First-principles data

formula  space group  theory  result
C2H5O5P  P2_12_12_1  r2SCAN+rVV10  average QTAIM atomic volume of C 7.8 Å³; average QTAIM atomic volume of H 2.9 Å³; average QTAIM atomic volume of P 3.4 Å³; average QTAIM atomic volume of O 16.1 Å³
Cr1 Ga1 V1  C2/m  r²SCAN  average QTAIM atomic volume of V 11.7 Å³; average QTAIM atomic volume of Cr 13.2 Å³; average QTAIM atomic volume of Ga 15.3 Å³
PtBi2Te  Pnma  r2SCAN+rVV10  average QTAIM atomic volume of Pt 24.0 Å³; average QTAIM atomic volume of Bi 25.3 Å³; average QTAIM atomic volume of Te 32.0 Å³
I6 K2 La1 Rb1  R3  r2SCAN+rVV10  average QTAIM atomic volume of Rb 30.0 Å³; average QTAIM atomic volume of K 23.1 Å³; average QTAIM atomic volume of La 23.3 Å³; average QTAIM atomic volume of I 59.7 Å³
Au1 N1 Pt1 Sr2  P4/mmm  r²SCAN  average QTAIM atomic volume of Sr 18.4 Å³; average QTAIM atomic volume of Pt 26.6 Å³; average QTAIM atomic volume of Au 35.2 Å³; average QTAIM atomic volume of N 12.7 Å³
NdOF  Pnma  r²SCAN  average QTAIM atomic volume of Nd 16.0 Å³; average QTAIM atomic volume of O 12.8 Å³; average QTAIM atomic volume of F 12.9 Å³
UWO5  P2221  r2SCAN+U  average QTAIM atomic volume of U 15.2 Å³; average QTAIM atomic volume of W 10.4 Å³; average QTAIM atomic volume of O 14.5 Å³
Li1 Na2 P1  P6_3/mmc  r²SCAN  average QTAIM atomic volume of Na 10.4 Å³; average QTAIM atomic volume of Li 4.3 Å³; average QTAIM atomic volume of P 54.8 Å³
Ni4 P4 Sc3  Immm  r²SCAN  average QTAIM atomic volume of Sc 10.0 Å³; average QTAIM atomic volume of Ni 11.6 Å³; average QTAIM atomic volume of P 17.6 Å³
Al2 La13  P-1  r²SCAN  average QTAIM atomic volume of La 34.3 Å³; average QTAIM atomic volume of Al 36.1 Å³
Cu1 F6 Li1 Tl1  C2/c  r2SCAN+U  average QTAIM atomic volume of Li 2.8 Å³; average QTAIM atomic volume of Tl 15.0 Å³; average QTAIM atomic volume of Cu 8.6 Å³; average QTAIM atomic volume of F 13.6 Å³
Mn4 Ru1 Ti5  P4/mmm  r²SCAN  average QTAIM atomic volume of Ti 10.2 Å³; average QTAIM atomic volume of Mn 17.0 Å³; average QTAIM atomic volume of Ru 19.9 Å³